Computed values

r2SCAN predicts that calcium hexaboride (CaB₆) in Pm3̄m has a ρ_calc of 2.46 g/cc, a ΔE vs. competing phases of -144 meV per atom, a cohesive energy of 6.08 eV/atom and an electronic density of states at the Fermi level N(EF) of 0.01 per eV per atom. As measured, it has a density of 2460 kg/m³ (CaB6 type).